DFT results

Calculations on cubic PdSrF6 (space group No. 225) with PBEsol+DMFT yield a largest lasting moment of a d shell in the paramagnet of 0.146 μB and a largest instantaneous moment of a d shell of 0.999 μB.